According to r2SCAN with HSE06 band edges, Hf on Sc's site in zircon-type ScPO4 [I41/amd] (in the growth that favours it most) (remark: further charges may be stable) has a formation energy with Fermi level in mid gap of -0.54 eV.
According to r2SCAN with HSE06 band edges, antisite Se on the O sublattice (SeO) in Tb3ONSe2 [C2/m, monoclinic] (in the growth limit that most favours this defect) has a formation energy with Fermi level in mid gap of 2.05 eV.
At the r2SCAN with HSE06 band edges level, interstitial Ti in Hf7TiO16 [P1] (in the growth that favours it most) (remark: further charges may be stable) shows a formation energy with Fermi level in mid gap of -0.45 eV.
According to r2SCAN with HSE06 band edges, interstitial H in Ti3O3N2 [Cm] (in the growth that favours it most) has a formation energy with Fermi level in mid gap of 0.09 eV.
At the r2SCAN+rVV10 with HSE06 band edges level, La replacing Hg (LaHg) in Hg2GeO4 [Fddd, orthorhombic] (reservoirs: phases into which the host would decompose) (remark: further charges may be stable) shows a formation energy with Fermi level in mid gap of 0.06 eV.
According to r2SCAN with HSE06 band edges, antisite Cu on the Sr sublattice (CuSr) in SrCu2GeSe4 [Ama2, orthorhombic] (in the growth limit that most favours this defect) has a formation energy with Fermi level in mid gap of 0.87 eV.
According to r2SCAN with HSE06 band edges, Mo replacing vanadium (Mo_V) in indium orthovanadate-III (in the growth limit that most favours this defect) (remark: further charges may be stable) has a formation energy with Fermi level in mid gap of -0.43 eV.
At the r2SCAN with HSE06 band edges level, Sb replacing Ge (SbGe) in CaGeO3 (calcium metagermanate) [P-1, triclinic] (2i, frac. coords. 0.15 0.91 0.22, growth conditions minimizing the defect's E_form) (remark: further charges may be stable) shows a formation energy with Fermi level in mid gap of 1.21 eV.